DFT results

tetragonal silver calcium gallium telluride AgCa$_2$GaTe$_4$ (space group I$\bar{4}$2m, #121) was studied in MACE-MPA-0 (machine-learned potential), where its elastic stiffness c44 equals 5.73 GPa, its ν$_H$ equals 0.409, its isotropic aggregate V$_P$ equals 3.034 km s⁻¹, its transverse wave speed c$_T$ in a polycrystalline solid equals 1.191 km s⁻¹ and its Debye temperature (elastic) equals 118.9 K.

Within r²SCAN, wurtzite ZnTe (space group P63mc) (at 1 GPa) is found to have a ΔV/V$_0$ of -1.901 %.

tetragonal intermetallic Pd$_4$CuAl$_3$ (space group P4/mmm, #123) was studied in HSE06, where its density of states within about 0.2 eV of the Fermi energy equals 0.273 states/eV per atom.

triclinic lanthanum gold sulfide La$_3$AuS$_6$ (space group P$\bar{1}$, #2) (-3.6% biaxial strain in (001), no Poisson relaxation) was studied in PBEsol, where its ΔE vs. the undeformed cell equals 35.39 meV atom⁻¹ and its avg. in-plane stress (+ = tension) equals -6.898 GPa.

rhombohedral ZnInAsSe (space group R3m, #160) (+1% biaxial strain in (0001), no Poisson relaxation) was studied in PBEsol (remark: doubtful: the gap is so narrow that the bands may be crossed or inverted), where its calculated smallest direct gap equals 0.029 eV.

tetragonal intermetallic La$_3$Sn (space group I4/mmm, #139) was studied in PET-OMAD-S (machine-learned potential) (remark: without LO-TO splitting), where its highest Γ-point phonon frequency equals 109 cm⁻¹.

Within MACE-MPA-0 (machine-learned potential), AgAlTe2O8 (space group C2/m) (remark: without LO-TO splitting) is found to have a highest Γ-point phonon frequency of 789 cm⁻¹.

Within r2SCAN+SOC, tetragonal lanthanum cadmium mercury silicide LaCd$_2$HgSi (space group I4mm, #107) is found to have a formation energy of -0.43 eV per atom.

Within PBEsol, fcc Pt (biaxially strained by +1.5% in the (111) plane) is found to have a (ρλ)_ab of 3.788 10⁻¹⁶ Ω m², a ρλ along the c-axis of 3.158 10⁻¹⁶ Ω m², a ΔE vs. the undeformed cell of 6.539 meV atom⁻¹ and an avg. in-plane stress (+ = tension) of 4.746 GPa.

orthorhombic intermetallic Ti$_4$Ru$_3$Cu (space group Pmmm, #47) was studied in optB88-vdW, where its density of states within about 0.2 eV of the Fermi energy equals 0.613 states/eV per atom.

Within PBEsol, trigonal strontium lanthanum silver antimonide SrLaAg$_2$Sb$_2$ (space group P$\bar{3}$m1, #164) is found to have a lowest zone-centre optic mode frequency (negative when imaginary) of 54.54 cm⁻¹, a basal-plane resistivity due to electron-phonon scattering at 300 K of 46.18 μΩ-cm, an e-ph resistivity at 300 K (I ∥ c) of 172.3 μΩ-cm, a λ$_e$-ph of 0.344 and an electronic mean free path at T = 300 K of 5.138 nm.

Within r²SCAN, monoclinic barium thallium indium arsenide Ba$_4$Tl$_3$InAs$_4$ (space group Cm, #8) (remark: doubtful) is found to have an electron effective mass of 0.72 mₑ.